Computed values

According to PBE+D3(BJ), a sheet of GaTe (R3m, No. 160) (2-layer slab) has a cleavage energy E$_{cl}$ of 0.32 J/m^2.